First-principles data

At the HISS level, an As vacancy near the interface of Al2O3 on As-terminated GaAs(001) (3.6 Å into the GaAs from interface 1, the upper As-terminated (001) face of GaAs against Al2O3, at a site bonded to 4 Ga) (remark: one site in one model; includes a wider rearrangement of the stack; the defect moves or rebonds away from this site; not converged with the cell's size; the same calculation in HSE06 missed its lab check) shows a +1/-1 trap level above the GaAs valence band edge of 0.81 eV.